DFT results

ωB97X-D3(BJ) gives the gas-phase protolysis RuO(NH2)F3 + NH3 → RuO(NH2)2F2 + HF a length of the reacting Ru–F bond in the first reactant of 1.87 Å, a Mayer bond order of the first reactant's reacting ruthenium–fluorine bond of 0.80, a q(Ru) (Hirshfeld, reactant 1) of 0.93 e, a d(H–N) of the reacting bond in the second reactant of 1.01 Å and a Mayer bond order of the reacting H-N bond in the second reactant of 1.00.
ωB97X-D3(BJ) predicts that the gas-phase protolysis RuH(O)F3 + H2 → RuH2(O)F2 + HF (remark: a species has a lower, rearranged form) has a length of the reacting Ru–F bond in the first reactant of 1.85 Å, a Mayer bond order of the first reactant's reacting ruthenium–fluorine bond of 0.79 and a q(Ru) (Hirshfeld, reactant 1) of 0.88 e.